InGaBi$_2$S$_2$ (Cm) | r2SCAN+D3(BJ) | formation energy: -0.5 eV/atom
TaWMo$_2$As$_4$ (Amm2) | GGA-PBEsol | formation energy: -0.3 eV/atom
Bi$_2$OS$_2$ (C2/m) | r2SCAN+D3(BJ) | formation energy: -0.8 eV/atom
ZrMoS$_4$ (Cm) | rVV10 | formation energy: -1.1 eV/atom
FeCr$_2$SnO$_6$ (R3) | r²SCAN | formation energy: -2.0 eV/atom
ordered Ba$_{0.5}$Ca$_{0.5}$F (R$\bar{3}$m) | LDA | formation energy: -3.1 eV/atom
Ru$_3$Al$_2$Sn (P$\bar{3}$m1) | HSE | formation energy: -0.7 eV/atom
MgPd$_5$P (P4/mmm) | HSE (remark: doubtful: it includes the strain energy of another functional's geometry) | formation energy: -0.8 eV/atom